Computed values

At the r²SCAN level, ScMn₁₀Si₂ [Cmcm] shows a scandium electric field gradient (Vzz) of 1.26 ×10²¹ V/m², an electric field gradient asymmetry η at the scandium nucleus of 0.93, an absolute value of the nuclear quadrupole coupling constant of scandium of 6.70 MHz, a highest Sc NQR frequency of 1.30 MHz, a silicon electric field gradient (Vzz) of -3.31 ×10²¹ V/m² and an electric field gradient asymmetry η at the silicon nucleus of 0.59.
According to r²SCAN, VRh₆Pd [P4/mmm] has a vanadium electric field gradient (Vzz) of -1.01 ×10²¹ V/m², an electric field gradient asymmetry η at the vanadium nucleus of 0.00, an absolute value of the nuclear quadrupole coupling constant of vanadium of 1.27 MHz, a highest V NQR frequency of 0.273 MHz, a palladium electric field gradient (Vzz) of -1.09 ×10²¹ V/m² and an electric field gradient asymmetry η at the palladium nucleus of 0.00.
According to r²SCAN, K₂LiIrF₆ [Fm-3m] has a potassium electric field gradient (Vzz) of 0.00 ×10²¹ V/m², a lithium electric field gradient (Vzz) of 0.00 ×10²¹ V/m², an iridium electric field gradient (Vzz) of 0.00 ×10²¹ V/m², a fluorine electric field gradient (Vzz) of 15.5 ×10²¹ V/m² and an electric field gradient asymmetry η at the fluorine nucleus of 0.00.
According to r2SCAN+rVV10, C₂₀H₃₀Cl₂MnN₈O₄ [P-1] has a manganese electric field gradient (Vzz) of -5.51 ×10²¹ V/m², an electric field gradient asymmetry η at the manganese nucleus of 0.45, an absolute value of the nuclear quadrupole coupling constant of manganese of 44.0 MHz, a highest Mn NQR frequency of 12.7 MHz, a chlorine electric field gradient (Vzz) of -3.90 ×10²¹ V/m² and an electric field gradient asymmetry η at the chlorine nucleus of 0.74.
According to r²SCAN, AgRhMo₂O₈ [P-3m1] has a silver electric field gradient (Vzz) of -6.42 ×10²¹ V/m², an electric field gradient asymmetry η at the silver nucleus of 0.00, a rhodium electric field gradient (Vzz) of -0.66 ×10²¹ V/m², an electric field gradient asymmetry η at the rhodium nucleus of 0.00, a molybdenum electric field gradient (Vzz) of 1.22 ×10²¹ V/m² and an electric field gradient asymmetry η at the molybdenum nucleus of 0.00.
According to r²SCAN, CaYbC2Br [P-1] has a calcium electric field gradient (Vzz) of -3.17 ×10²¹ V/m², an electric field gradient asymmetry η at the calcium nucleus of 0.60, an absolute value of the nuclear quadrupole coupling constant of calcium of 3.13 MHz, a highest Ca NQR frequency of 0.645 MHz, a bromine electric field gradient (Vzz) of 3.32 ×10²¹ V/m² and an electric field gradient asymmetry η at the bromine nucleus of 0.65.
According to r²SCAN, Ni₅Al [Cmmm] has an aluminum electric field gradient (Vzz) of -0.18 ×10²¹ V/m², an electric field gradient asymmetry η at the aluminum nucleus of 0.53, an absolute value of the nuclear quadrupole coupling constant of aluminum of 0.654 MHz and a highest Al NQR frequency of 0.187 MHz.
At the r²SCAN level, HfV₄Ru₅ [P4/mmm] shows a hafnium electric field gradient (Vzz) of -15.0 ×10²¹ V/m², an electric field gradient asymmetry η at the hafnium nucleus of 0.00, an absolute value of the nuclear quadrupole coupling constant of hafnium of 1218 MHz and a highest Hf NQR frequency of 261 MHz.
At the r²SCAN level, EuAu [Pnma] shows a europium electric field gradient (Vzz) of 6.18 ×10²¹ V/m², an electric field gradient asymmetry η at the europium nucleus of 0.80, an absolute value of the nuclear quadrupole coupling constant of europium of 135 MHz and a highest Eu NQR frequency of 36.9 MHz.
According to r²SCAN, LaRh₃Cu₂ [P6/mmm] has a lanthanum electric field gradient (Vzz) of 5.57 ×10²¹ V/m², an electric field gradient asymmetry η at the lanthanum nucleus of 0.00, an absolute value of the nuclear quadrupole coupling constant of lanthanum of 27.7 MHz, a highest La NQR frequency of 5.94 MHz, a rhodium electric field gradient (Vzz) of -6.25 ×10²¹ V/m² and an electric field gradient asymmetry η at the rhodium nucleus of 0.03.
At the r2SCAN+rVV10 level, ScTe₂ [C2/m] shows a scandium electric field gradient (Vzz) of -0.55 ×10²¹ V/m², an electric field gradient asymmetry η at the scandium nucleus of 0.27, an absolute value of the nuclear quadrupole coupling constant of scandium of 2.94 MHz and a highest Sc NQR frequency of 0.626 MHz.
According to r2SCAN+rVV10, BiCdO₂I [P2₁/m] has an iodine electric field gradient (Vzz) of 28.4 ×10²¹ V/m², an electric field gradient asymmetry η at the iodine nucleus of 0.24, an absolute value of the nuclear quadrupole coupling constant of iodine of 473 MHz and a highest I NQR frequency of 140 MHz.
According to r²SCAN, Ta2NiAl3 [R-3m] has a tantalum electric field gradient (Vzz) of -6.60 ×10²¹ V/m², an electric field gradient asymmetry η at the tantalum nucleus of 0.00, an absolute value of the nuclear quadrupole coupling constant of tantalum of 506 MHz, a highest Ta NQR frequency of 108 MHz, a nickel electric field gradient (Vzz) of -0.05 ×10²¹ V/m² and an electric field gradient asymmetry η at the nickel nucleus of 0.00.
According to r²SCAN, La₃ZnIn₂ [P4/mmm] has a zinc electric field gradient (Vzz) of 2.43 ×10²¹ V/m², an electric field gradient asymmetry η at the zinc nucleus of 0.00, an absolute value of the nuclear quadrupole coupling constant of zinc of 7.15 MHz, a highest Zn NQR frequency of 2.15 MHz, an indium electric field gradient (Vzz) of -6.31 ×10²¹ V/m² and an electric field gradient asymmetry η at the indium nucleus of 0.00.
According to r²SCAN, NaGeH [P2₁/m] has a sodium electric field gradient (Vzz) of -0.60 ×10²¹ V/m², an electric field gradient asymmetry η at the sodium nucleus of 0.37, an absolute value of the nuclear quadrupole coupling constant of sodium of 1.50 MHz, a highest Na NQR frequency of 0.766 MHz, a germanium electric field gradient (Vzz) of -8.97 ×10²¹ V/m² and an electric field gradient asymmetry η at the germanium nucleus of 0.59.
According to r2SCAN+rVV10, LaYC [P3m1] has a carbon electric field gradient (Vzz) of 0.58 ×10²¹ V/m² and an electric field gradient asymmetry η at the carbon nucleus of 0.00.